Formula	Case	Method	Remark	Result
reaction Ni(CH2CHCH2)(Cp)* → Ni(Cp)* + CH2CHCH2* on Si-terminated NiSi2(111) precovered with 5.2 CH3 per nm²	1.15 nm² surface supercell	harmonic transition-state theory on RPBE//rev-vdW-DF2	DFT didn't follow the whole path; may be too fast, as any rise to the separated fragments isn't counted; the reactant is unbound in this method, so this means little	log₁₀ of the forward rate constant kf (s⁻¹) at 200 °C 10.9; log₁₀ of the forward rate constant kf (s⁻¹) at 300 °C 11.5; log₁₀ of the forward rate constant kf (s⁻¹) at 400 °C 11.9
the reaction Rh(EtCp)(cod)* → Rh(cyclo[C(CHCH3)CHCHCHCH])(cod)* + H* on Rh(111) precovered with 5.7 NH per nm²	1.57 nm² cell, cod: 1,5-cyclooctadiene	harmonic transition-state theory on RPBE//rev-vdW-DF2	may be too fast, as any rise to the separated fragments isn't counted; the reactant is unbound in this method, so this means little	log₁₀ of the forward rate constant kf (s⁻¹) at 200 °C -8.5; log₁₀ of the forward rate constant kf (s⁻¹) at 300 °C -4.7; log₁₀ of the forward rate constant kf (s⁻¹) at 400 °C -2.0
the reaction N2O* → N2* + O* on Mo(110) precovered with 4.5 N(CH3)2 per nm²	1.12 nm² cell	harmonic transition-state theory on optB88-vdW//rev-vdW-DF2	the same calculation in rev-vdW-DF2 missed its lab check on clean surfaces' barriers; an adsorbed state may be short-lived; it may split as it lands; the barrier may be far too high, as the path may not begin at the reactant's lowest pose; the barrier may be far too high, as the top wasn't joined to the reactant; no saddle, as the path falls straight to the products	log₁₀ of the forward rate constant kf (s⁻¹) at 200 °C 9.7; log₁₀ of the forward rate constant kf (s⁻¹) at 300 °C 10.2; log₁₀ of the forward rate constant kf (s⁻¹) at 400 °C 10.6
surface reaction AlH(ads) → Al(ads) + H(ads) on Pt(111)	-	harmonic transition-state theory on RPBE//rev-vdW-DF2	no saddle, as the path falls straight to the products	log₁₀ of the forward rate constant kf (s⁻¹) at 200 °C 9.4; log₁₀ of the forward rate constant kf (s⁻¹) at 300 °C 10.1; log₁₀ of the forward rate constant kf (s⁻¹) at 400 °C 10.6; log₁₀(k_−1/s⁻¹), reverse step, per site with θ = 1 for each reacting adsorbate, T = 300 °C 11.5
SiClN(CH3)2(a) → N(CH3)2(a) + SiCl(a) at the Si-terminated Mo5Si3(110) surface	-	harmonic transition-state theory on rev-vdW-DF2	this method missed its lab check on barriers	log₁₀ of the forward rate constant kf (s⁻¹) at 200 °C 2.2; log₁₀ of the forward rate constant kf (s⁻¹) at 300 °C 3.8; log₁₀ of the forward rate constant kf (s⁻¹) at 400 °C 5.0; log₁₀(k_−1/s⁻¹), reverse step, per site with θ = 1 for each reacting adsorbate, T = 300 °C 1.8
AlI3* → AlI2* + I* on Br-precovered Al/Sc-terminated Al3Sc(111) (7.7 Br/nm²)	1.16 nm² surface supercell	harmonic transition-state theory on r²SCAN+rVV10//rev-vdW-DF2	the same calculation in rev-vdW-DF2 missed its lab check on clean surfaces' barriers; may be too fast, as any rise to the separated fragments isn't counted	log₁₀ of the forward rate constant kf (s⁻¹) at 200 °C -6.2; log₁₀ of the forward rate constant kf (s⁻¹) at 300 °C -2.9; log₁₀ of the forward rate constant kf (s⁻¹) at 400 °C -0.6; base-10 logarithm of the reaction probability per incident gas molecule at 300 °C, if not blocked by the layer -14.0
BH3(ads) → BH2(ads) + H(ads) on Ru(0001) at a B precoverage of 23.6 nm⁻²	1.02 nm² surface supercell	harmonic transition-state theory on r²SCAN+rVV10//rev-vdW-DF2	the same calculation in rev-vdW-DF2 missed its lab check on clean surfaces' barriers; the surface itself rearranges; the layer rearranges into a lower form than its reference; the layer has a lower arrangement that the search missed; the saddle has no imaginary mode on a rigid slab; counts from the reactant's rearranged layer; the top may be too high, as its layer is in a higher form than the reactant's; the search may have missed a lower arrangement of the layer	log₁₀ of the forward rate constant kf (s⁻¹) at 200 °C 8.0; log₁₀ of the forward rate constant kf (s⁻¹) at 300 °C 8.8; log₁₀ of the forward rate constant kf (s⁻¹) at 400 °C 9.4
reaction Al(CH3)2Cl* → Al(CH3)Cl* + CH3* on Al-terminated γ-TiAl(110) precovered with 17.5 F per nm²	1.37 nm² surface supercell	harmonic transition-state theory on r²SCAN+rVV10//rev-vdW-DF2	the same calculation in rev-vdW-DF2 missed its lab check on clean surfaces' barriers; the surface itself rearranges; the layer has a lower arrangement that the search missed; the barrier may be too high, as the path starts above the reactants' lowest state; the search may have missed a lower arrangement of the layer; may include a further rebuilding of the surface; DFT didn't follow the whole path; the slab's lower magnetic state isn't used; may be too fast, as any rise to the separated fragments isn't counted	log₁₀ of the forward rate constant kf (s⁻¹) at 200 °C 0.5; log₁₀ of the forward rate constant kf (s⁻¹) at 300 °C 2.7; log₁₀ of the forward rate constant kf (s⁻¹) at 400 °C 4.2
reaction AlH(Me-amd)* → Al(Me-amd)* + H* on Al/Ru-terminated RuAl(110)	Me-amd: N,N'-dimethylacetamidinate	harmonic transition-state theory on RPBE//rev-vdW-DF2	-	log₁₀ of the forward rate constant kf (s⁻¹) at 200 °C 11.7; log₁₀ of the forward rate constant kf (s⁻¹) at 300 °C 12.0; log₁₀ of the forward rate constant kf (s⁻¹) at 400 °C 12.2
loss of one H atom from adsorbed CH3CH(CH2)NCHCHNCH(CH3)CH3 to the surface, forming CH3CH(CH3)NCHCHNC(CH2)CH3* and H*, on Al-terminated NiAl(100)	-	harmonic transition-state theory on optB88-vdW//rev-vdW-DF2	the same calculation in rev-vdW-DF2 missed its lab check on barriers	log₁₀ of the forward rate constant kf (s⁻¹) at 200 °C 6.5; log₁₀ of the forward rate constant kf (s⁻¹) at 300 °C 7.6; log₁₀ of the forward rate constant kf (s⁻¹) at 400 °C 8.4; log₁₀(k_−1/s⁻¹), reverse step, per site with θ = 1 for each reacting adsorbate, T = 300 °C 5.8
reaction Cu(P(CH3)3)(acac)* → Cu(P(CH3)3)* + acac* on Al-terminated θ-CuAl2(001) precovered with 1.6 acac per nm²	1.83 nm² cell, acac: acetylacetonate	harmonic transition-state theory on rev-vdW-DF2	this method missed its lab check on clean surfaces' barriers; the surface itself rearranges; an adsorbed state may be short-lived; it may split as it lands; the layer rearranges into a higher form than its reference, and a lower one may exist; only an estimate, as no saddle converged; may be too fast, as any rise to the separated fragments isn't counted	log₁₀ of the forward rate constant kf (s⁻¹) at 200 °C 10.2; log₁₀ of the forward rate constant kf (s⁻¹) at 300 °C 10.6; log₁₀ of the forward rate constant kf (s⁻¹) at 400 °C 10.9
SiH3N(CH3)2(ads) → SiH2N(CH3)2(ads) + H(ads) on TiSi2(111) (C54 phase, Si termination, Si precoverage 8.8 nm⁻²)	1.36 nm² surface supercell	harmonic transition-state theory on optB88-vdW//rev-vdW-DF2	the same calculation in rev-vdW-DF2 missed its lab check on clean surfaces' barriers	log₁₀ of the forward rate constant kf (s⁻¹) at 200 °C 4.5; log₁₀ of the forward rate constant kf (s⁻¹) at 300 °C 5.8; log₁₀ of the forward rate constant kf (s⁻¹) at 400 °C 6.7; log₁₀(k_−1/s⁻¹), reverse step, per site with θ = 1 for each reacting adsorbate, T = 300 °C 2.5; log10 of the reactive sticking probability at 300 °C -4.8
surface dissociation step HN(CH3)2* + * → N(CH3)2* + H* on Si/Ti-terminated Ti5Si3(0001)	-	harmonic transition-state theory on optB88-vdW//rev-vdW-DF2	the same calculation in rev-vdW-DF2 missed its lab check on barriers; the program warned about an electronic state	log₁₀ of the forward rate constant kf (s⁻¹) at 200 °C 6.9; log₁₀ of the forward rate constant kf (s⁻¹) at 300 °C 8.0; log₁₀ of the forward rate constant kf (s⁻¹) at 400 °C 8.9; log₁₀(k_−1/s⁻¹), reverse step, per site with θ = 1 for each reacting adsorbate, T = 300 °C -5.9; log10 of the reactive sticking probability at 300 °C 0.0
reaction Ni(tmeda)Cl* + Al(CH3)3Cl* → Ni(tmeda)(CH3)Cl* + Al(CH3)2Cl* on Al-terminated Ni2Al3(10-11)	tmeda: tetramethylethylenediamine	harmonic transition-state theory on optB88-vdW//rev-vdW-DF2	the same calculation in rev-vdW-DF2 missed its lab check on barriers	lg(kf/s⁻¹) at 200 °C, site-normalised, unit coverages 1.3; lg(kf/s⁻¹) at 300 °C, site-normalised, unit coverages 3.2; lg(kf/s⁻¹) at 400 °C, site-normalised, unit coverages 4.6
Al(CH3CH(CH2)CH3)2(EtCp)* → Al(CH3CH(CH2)CH3)2* + (EtCp)* over IrAl(110), Al/Ir termination	-	harmonic transition-state theory on rev-vdW-DF2	this method missed its lab check on barriers; an adsorbate's ring lies on the surface, and has nearly left its metal; no saddle was found on the path	log₁₀ of the forward rate constant kf (s⁻¹) at 200 °C 8.6; log₁₀ of the forward rate constant kf (s⁻¹) at 300 °C 9.8; log₁₀ of the forward rate constant kf (s⁻¹) at 400 °C 10.5
the reaction NH2N* → NHN* + H* on Ir(100)	-	harmonic transition-state theory on rev-vdW-DF2	this method missed its lab check on barriers	log₁₀ of the forward rate constant kf (s⁻¹) at 200 °C 5.5; log₁₀ of the forward rate constant kf (s⁻¹) at 300 °C 6.7; log₁₀ of the forward rate constant kf (s⁻¹) at 400 °C 7.6; log₁₀(k_−1/s⁻¹), reverse step, per site with θ = 1 for each reacting adsorbate, T = 300 °C 1.1
the reaction MeCpH* → (MeCp)* + H* on Hf/N-terminated HfN(100)	MeCpH: 1-methylcyclopentadiene	harmonic transition-state theory on RPBE//rev-vdW-DF2	-	log₁₀ of the forward rate constant kf (s⁻¹) at 200 °C 8.9; log₁₀ of the forward rate constant kf (s⁻¹) at 300 °C 9.8; log₁₀ of the forward rate constant kf (s⁻¹) at 400 °C 10.4; log₁₀(k_−1/s⁻¹), reverse step, per site with θ = 1 for each reacting adsorbate, T = 300 °C 1.7; log10 of the reactive sticking probability at 300 °C -5.0
C2H2* → CHC* + H*, Al/Cu-terminated η2-CuAl(001), axes b < c < a	-	harmonic transition-state theory on rev-vdW-DF2	this method missed its lab check on barriers	log₁₀ of the forward rate constant kf (s⁻¹) at 200 °C -2.2; log₁₀ of the forward rate constant kf (s⁻¹) at 300 °C 0.5; log₁₀ of the forward rate constant kf (s⁻¹) at 400 °C 2.3; log₁₀(k_−1/s⁻¹), reverse step, per site with θ = 1 for each reacting adsorbate, T = 300 °C 6.6; log10 of the reactive sticking probability at 300 °C 0.0
the reaction Pt(CH3)2(CO)2* → Pt(CH3)2(CO)* + CO* on Si-terminated PtSi(011) (axes b < a < c) precovered with 15.8 Si per nm²	1.58 nm² cell	harmonic transition-state theory on RPBE//rev-vdW-DF2	the surface itself rearranges; the search may have missed a lower arrangement of the layer; may be too fast, as any rise to the separated fragments isn't counted	log₁₀ of the forward rate constant kf (s⁻¹) at 200 °C 7.8; log₁₀ of the forward rate constant kf (s⁻¹) at 300 °C 8.9; log₁₀ of the forward rate constant kf (s⁻¹) at 400 °C 9.7; log10 of the reactive sticking probability at 300 °C -9.2
SiH3N(CH3)2* → SiH2N(CH3)2* + H* on the Sc/Si-terminated ScSi(010) surface (lattice constants c < a < b)	-	harmonic transition-state theory on optB88-vdW//rev-vdW-DF2	the same calculation in rev-vdW-DF2 missed its lab check on barriers; no saddle, as the path falls straight to the products	log₁₀ of the forward rate constant kf (s⁻¹) at 200 °C 13.0; log₁₀ of the forward rate constant kf (s⁻¹) at 300 °C 13.1; log₁₀ of the forward rate constant kf (s⁻¹) at 400 °C 13.1; log₁₀(k_−1/s⁻¹), reverse step, per site with θ = 1 for each reacting adsorbate, T = 300 °C 9.4; log10 of the reactive sticking probability at 300 °C 0.0
Si3H8* → SiH3SiH2* + SiH3* step on Si-terminated tetragonal-phase MoSi2(112) at a N(CH3)2 pre-coverage of 4.0 nm⁻²	1.24 nm² surface supercell	harmonic transition-state theory on optB88-vdW//rev-vdW-DF2	the same calculation in rev-vdW-DF2 missed its lab check on clean surfaces' barriers; only an estimate, as no saddle converged	log₁₀ of the forward rate constant kf (s⁻¹) at 200 °C -6.7; log₁₀ of the forward rate constant kf (s⁻¹) at 300 °C -3.6; log₁₀ of the forward rate constant kf (s⁻¹) at 400 °C -1.3; base-10 logarithm of the reaction probability per incident gas molecule at 300 °C, if not blocked by the layer -15.4
elementary step SiCl4* → SiCl3* + Cl* on RuSi(110) (CsCl structure, Ru/Si termination) precovered with 12.3 O nm⁻²	0.97 nm² surface supercell	harmonic transition-state theory on rev-vdW-DF2	this method missed its lab check on clean surfaces' barriers; the surface itself rearranges; the layer rearranges into a lower form than its reference; an adsorbed state may be short-lived; the layer has a lower arrangement that the search missed; counts from the reactant's rearranged layer; the search may have missed a lower arrangement of the layer; may include a further rebuilding of the surface; only an estimate, as no saddle converged; may be too fast, as any rise to the separated fragments isn't counted; DFT didn't follow the whole path	log₁₀ of the forward rate constant kf (s⁻¹) at 200 °C -9.9; log₁₀ of the forward rate constant kf (s⁻¹) at 300 °C -5.9; log₁₀ of the forward rate constant kf (s⁻¹) at 400 °C -3.1